First-principles data

Task: estimate the rev-vdW-DF2 result for HI adsorbed on Rh(111) (remark: some starts fell apart, so it may be short-lived).
Answer: shortest bond from adsorbate I to surface Rh 2.62 Å and I-H bond length within the adsorbate 1.66 Å